At the detailed balance with unit sticking on RPBE//rev-vdW-DF2 level, O2 on Al/Ru-terminated RuAl(110) (remark: the same calculation in rev-vdW-DF2 missed its lab check on binding energies; some starts fell apart, so it may be short-lived) shows a log10 of the desorption rate constant in s⁻¹ (200 °C) of 0.3, a log10 of the desorption rate constant in s⁻¹ (300 °C) of 3.1 and a log10 of the desorption rate constant in s⁻¹ (400 °C) of 5.1.